{"compound": "SiHBr₃ on Si-terminated tetragonal MoSi₂(112)", "method": "r²SCAN+rVV10//rev-vdW-DF2", "remark": "the same calculation in rev-vdW-DF2 missed its lab check on binding energies", "ΔG of adsorption at 200 °C and a pressure of 10 Pa, harmonic adsorbate model [eV]": 0.76, "ΔG of adsorption at 300 °C and a pressure of 10 Pa, harmonic adsorbate model [eV]": 1.02, "ΔG of adsorption at 400 °C and a pressure of 10 Pa, harmonic adsorbate model [eV]": 1.27}